PET-MAD-S 1.6 (machine-learned potential) gives double perovskite ScNaCs2Cl6 [Fm-3m] a longitudinal acoustic velocity (polycrystalline average) of 3.687 km s⁻¹, a vt (polycrystal) of 2.193 km s⁻¹ and a Debye temperature derived from elastic moduli of 235.6 K.
PET-OMAD-S (machine-learned potential) gives NaGe3 [Pm-3m] a longitudinal acoustic velocity (polycrystalline average) of 3.845 km s⁻¹, a vt (polycrystal) of 1.927 km s⁻¹ and a Debye temperature derived from elastic moduli of 242.2 K.
GGA-PBEsol gives PdPt2Fe [P4/mmm] (remark: not the ground state) a longitudinal acoustic velocity (polycrystalline average) of 4.684 km s⁻¹, a vt (polycrystal) of 2.335 km s⁻¹ and a Debye temperature derived from elastic moduli of 322.0 K.
MEAM (force field) gives Ir a longitudinal acoustic velocity (polycrystalline average) of 5.458 km s⁻¹, a vt (polycrystal) of 3.159 km s⁻¹ and a Debye temperature derived from elastic moduli of 431.5 K. Experimentally, it has a longitudinal speed of sound of 5.38 km/s (298 K), a transverse speed of sound of 3050 m/s (fcc) and a Debye temperature of 420 K (calorimetric, limit T to 0 K).
CHGNet 0.3.0 (machine-learned potential) gives cubic CaCsBr3 a longitudinal acoustic velocity (polycrystalline average) of 2.671 km s⁻¹, a vt (polycrystal) of 1.266 km s⁻¹ and a Debye temperature derived from elastic moduli of 125.5 K.
PET-OMat-S (machine-learned potential) predicts that TaCa3O4 [Pm-3m] (in the Ca3VO4 lattice) has a longitudinal acoustic velocity (polycrystalline average) of 5.462 km s⁻¹, a vt (polycrystal) of 3.240 km s⁻¹ and a Debye temperature derived from elastic moduli of 451.4 K.
MACE-MPA-0 (machine-learned potential) gives ordered BaSe0.75S0.25 [Pm-3m] a longitudinal acoustic velocity (polycrystalline average) of 3.982 km s⁻¹, a vt (polycrystal) of 2.260 km s⁻¹ and a Debye temperature derived from elastic moduli of 226.0 K.
PET-MAD-S 1.6 (machine-learned potential) predicts that ZnS2 [Pa-3] has a longitudinal acoustic velocity (polycrystalline average) of 5.696 km s⁻¹, a vt (polycrystal) of 3.094 km s⁻¹ and a Debye temperature derived from elastic moduli of 396.0 K.